cubic TiC, neutral C-site vacancy; r²SCAN with the RPA's correction; C vacancy formation energy with RPA correction: 0.70 eV
C1 V2 Zn1 (space group P6_3/mmc), neutral C-site vacancy; r²SCAN with the RPA's correction; C vacancy formation energy with RPA correction: 2.72 eV